Computed values

Q: What does r2SCAN+rVV10//rev-vdW-DF2 give for the reaction Ni(iPr-amd)2(g) → Ni(s) + 2 CH3CH(CH3)NCHCH3(g) + 2 C2H2(g) + 2 HCN(g) + 3 H2(g) (iPr-amd: N,N'-diisopropylacetamidinate) (remark: this method missed its lab check, putting depositions too far uphill)?
A: The reaction energy (electronic) is 10.40 eV, the Gibbs reaction energy at 200 °C, all gases at 1 bar each is 3.29 eV, the Gibbs reaction energy at 300 °C, all gases at 1 bar each is 2.05 eV and the Gibbs reaction energy at 400 °C, all gases at 1 bar each is 0.81 eV.